DFT results

crystal  case  method  remark  ²⁹Si isotropic hyperfine coupling constant [MHz]  ²⁹Si dipolar hyperfine coupling T (A∥ = a_iso + 2T) [MHz]
4H-carborundum  Sc_Si–C_i pair, 4H polytype, charge 0, spin 1/2, on the quasi-cubic site of Si, about Cs symmetry, nucleus: Si with 4 C at 1.83 to 1.95 Å, 4.6 Å from the atom with the most spin  DD-PBE0 on HSE06 geometries  the isotropic part lacks core polarization  -15.3  -1.84